Simulation summary

WMoC [R3m]; DFT-r2SCAN; volume per atom: 12.4 A^3/atom